PBEsol run on Rh2AlGa (R-3m, #166), 4 + 4 superlattice finished: density of states within about 0.4 eV of the Fermi level = 0.397 states/eV per atom
PBEsol run on V6PdPt (P-4m2, #115), 2 + 2 superlattice finished: density of states within about 0.4 eV of the Fermi level = 1.256 states/eV per atom, shear modulus (Hill average) = 95.96 GPa, Young's modulus (Hill average) = 252.4 GPa, Poisson's ratio (Hill average) = 0.315, longitudinal speed of sound in a polycrystal = 6.152 km/s, transverse speed of sound in a polycrystal = 3.196 km/s
LDA run on InSn (P-3m1, #164), 2 + 2 superlattice finished: density of states within about 0.4 eV of the Fermi level = 0.500 states/eV per atom
HSE06 run on La2Lu2Si2O (I4/mmm) finished: density of states within about 0.4 eV of the Fermi level = 0.609 states/eV per atom
MS2 run on PdPbS (Pca2_1, #29) finished: density of states within about 0.4 eV of the Fermi level = 0.254 states/eV per atom
HSE06 run on TaOF2 (P4/mmm) finished: density of states within about 0.4 eV of the Fermi level = 0.340 states/eV per atom
r2SCAN run on ZrNi2Si2 (I4/mmm, #139) finished: density of states within about 0.4 eV of the Fermi level = 0.565 states/eV per atom
N12 run on PdPtSi (P4/nmm, #129) finished: density of states within about 0.4 eV of the Fermi level = 0.219 states/eV per atom
PBEsol run on Hf3Nb3Sn2 (R32, #155), 1 + 1 superlattice finished: density of states within about 0.4 eV of the Fermi level = 1.250 states/eV per atom
BEEF-vdW run on Ti2C (I4_1/amd, #141) finished: density of states within about 0.4 eV of the Fermi level = 0.789 states/eV per atom
HISS run on AgCu2 (Cmcm, #63) finished: density of states within about 0.4 eV of the Fermi level = 0.223 states/eV per atom
LDA run on NiGe2 (Fm-3m, #225) finished: density of states within about 0.4 eV of the Fermi level = 0.358 states/eV per atom
PBEsol run on Mn2AlIn (P4/mmm) finished: density of states within about 0.4 eV of the Fermi level = 0.611 states/eV per atom, spin polarisation near the Fermi level = -38.18 %, largest spin moment on one atom = 2.576 μB, magnetocrystalline anisotropy (positive for an easy axis) = 0.226 meV/atom, magnetocrystalline anisotropy per volume (positive for an easy axis) = 2.481 MJ/m³, orbital moment of the most magnetic element = 0.021 μB
MGGAC run on Sr2Fe2Bi2N (C2/m, #12) (remark: not the ground state; doubtful: the cells may be in different spin or electronic states, so their differences needn't come from the stated change) finished: density of states within about 0.4 eV of the Fermi level = 0.516 states/eV per atom
r2SCAN run on MnV2Mo (Immm, #71) finished: density of states within about 0.4 eV of the Fermi level = 0.666 states/eV per atom
PBEsol run on SrCaIr2 (Pmc2_1, #26) finished: density of states within about 0.4 eV of the Fermi level = 0.571 states/eV per atom